First-principles data

compound	space group	case	functional	result
Co2Ge2PdPt	Amm2	at 4.5 GPa	PBEsol	distance from Ge to its farthest first-shell neighbor 2.904 Å; relative change in volume ΔV/V0 -2.252 %
Ge2Ni3RuSi2	Amm2	-1% uniaxial strain along [010]	r²SCAN	distance from Ge to its farthest first-shell neighbor 2.778 Å; average lateral strain 0.463 %